First-principles data

CrGe2S3 [Immm] by DFT-PBEsol => density of electronic states g(E) within roughly 0.2 eV on either side of the Fermi level 0.262 states/eV per atom, spin polarization P close to the Fermi level 99.67 %, maximum spin magnetic moment on a single atom 3.501 μB
CuPO2 [P4mm] by DFT-PBE => density of electronic states g(E) within roughly 0.2 eV on either side of the Fermi level 0.353 states/eV per atom, average band velocity magnitude at E_F 4.505 10⁵ m/s
AgVOSe [Pmm2] by DFT-PBEsol => density of electronic states g(E) within roughly 0.2 eV on either side of the Fermi level 0.474 states/eV per atom, average band velocity magnitude at E_F 2.842 10⁵ m/s, spin polarization P close to the Fermi level 58.93 %, maximum spin magnetic moment on a single atom 1.744 μB
HfZr3C4 [C2/m] by DFT-PBEsol => density of electronic states g(E) within roughly 0.2 eV on either side of the Fermi level 0.150 states/eV per atom
CoAgAl2 [P4/mmm], -3% biaxial strain in the (001) plane by DFT-PBE => density of electronic states g(E) within roughly 0.2 eV on either side of the Fermi level 0.396 states/eV per atom, spin polarization P close to the Fermi level 24.93 %, maximum spin magnetic moment on a single atom 0.384 μB
bcc indium by DFT-PBEsol => density of electronic states g(E) within roughly 0.2 eV on either side of the Fermi level 0.454 states/eV per atom, average band velocity magnitude at E_F 15.36 10⁵ m/s, C11 42.19 GPa, C12 45.03 GPa, C44 12.06 GPa
bismuth-IV [Cmce], +1% biaxial strain in the (001) plane, other dimensions held by DFT-PBE => density of electronic states g(E) within roughly 0.2 eV on either side of the Fermi level 0.536 states/eV per atom, E(ε) − E(0) 1.587 meV per atom, average in-plane normal stress (+ tensile, − compressive) 0.826 GPa
Ag5CuSn2 [Pm], +1.5% uniaxial strain along [100] by DFT-PBE => density of electronic states g(E) within roughly 0.2 eV on either side of the Fermi level 0.295 states/eV per atom, E(ε) − E(0) 0.897 meV per atom, uniaxial stress (tension positive) 0.946 GPa
B2 CuZr, -1% biaxial strain in the (111) plane by DFT-PBEsol => density of electronic states g(E) within roughly 0.2 eV on either side of the Fermi level 1.333 states/eV per atom, average band velocity magnitude at E_F 3.087 10⁵ m/s, E(ε) − E(0) 1.963 meV per atom, average in-plane normal stress (+ tensile, − compressive) -1.920 GPa
ZrNiSi2 [P4/mmm], on the lattice of TiNiSi2 by WC => density of electronic states g(E) within roughly 0.2 eV on either side of the Fermi level 0.396 states/eV per atom, maximum spin magnetic moment on a single atom 0.000 μB
molybdenum sesquisulfide (Mo2S3) [P21/m], +2.4% biaxial strain in the (100) plane by DFT-PBE => density of electronic states g(E) within roughly 0.2 eV on either side of the Fermi level 0.481 states/eV per atom, E(ε) − E(0) 10.57 meV per atom, average in-plane normal stress (+ tensile, − compressive) 4.224 GPa
Li2TiMoO6 [P4/mmm], at 10 GPa by vdW-DF (remark: doubtful) => density of electronic states g(E) within roughly 0.2 eV on either side of the Fermi level 0.084 states/eV per atom